First-principles data

- pristine p(2×2) Ge(100) with tilted dimers versus an amorphous SiO<sub>2</sub> surface with a coverage of 4.1 OH per nm², initial uptake of SiHCl3 with no inhibitor, precursor at 10 Pa: transition-state theory on rev-vdW-DF2//r2SCAN+rVV10 (no better than guessing on published processes) (remark: this method missed its lab check on sticking probabilities; first steps on ideal surfaces, not a film's selectivity; one patch of a glass that a learned potential made; the limits are for a further step that takes 1 s or no time; the slab has a lower form; this approach missed its lab check on selectivity; uptake on SiO2 may be too low) lower bound for the base-10 logarithm of the ratio of uptake rates on clean, unterminated Ge versus SiO<sub>2</sub> at 500 °C -0.1